Calculated properties

Within DD-PBE0 on HSE06 geometries, Pt on Si's site in 4H-SiC [P63mc] (4H polytype, charge -2, spin 1, on the hexagonal site of Si, about C3v symmetry, nucleus: C with 3 Si at 1.80 to 1.81 Å and 1 Pt at 2.13 Å, 2.13 Å from the atom with the most spin) (remark: the ground state is unsure) is found to have an isotropic HFCC for ¹³C of -4.52 MHz, a dipolar ¹³C hyperfine coupling constant T (A∥ = a_iso + 2T) of -0.49 MHz and an atomic spin population (Voronoi partitioning) of 0.045 electrons. Within PBEsol on HSE06 geometries, the (Be_C–Al_C) defect complex in cubic diamond (C) (charge 0, spin 1/2, about Cs symmetry, nucleus: C with 4 C at 1.53 to 1.54 Å, 2.41 Å from the atom with the most spin, mean of 2 alike) is found to have an isotropic HFCC for ¹³C of 13.4 MHz, a dipolar ¹³C hyperfine coupling constant T (A∥ = a_iso + 2T) of 4.27 MHz and an atomic spin population (Voronoi partitioning) of 0.030 electrons.